First-principles data

| formula | space group | functional | result |
|---|---|---|---|
| AgMgInS3 | Cm, monoclinic | r²SCAN+rVV10 | lattice thermal conductivity along the most conductive direction at 300 K (BTE, r2SCAN) 2.43 W/(m·K) |
| Ba2FeO4(001) surface | P2_1/c, monoclinic | DFT (r2SCAN) | VBM depth below vacuum 3.13 eV |